Calculated properties

formula  functional  shortest bond from adsorbate C to surface Ru [Å]  shortest bond from adsorbate H to surface Ru [Å]  longest C-C bond length within the adsorbate [Å]  C-H bond length within the adsorbate [Å]
cyclic CH2CH2CHCHCH adsorbed on the Ru(0001) surface  rev-vdW-DF2  2.15  2.00  1.54  1.14